Computed values

1. half-Heusler SnPtZr: DFT-r2SCAN magnetization M 0.00 Bohr magnetons per atom
2. scandium platinum silicide ScPt2Si in Pnma: DFT-r2SCAN magnetization M 0.00 Bohr magnetons per atom
3. antifluorite dimagnesium stannide: r2SCAN+rVV10 magnetization M 0.00 Bohr magnetons per atom
4. molybdenum manganese boride Mo2MnB2 in P4/mbm: DFT-PBE magnetization M 0.00 Bohr magnetons per atom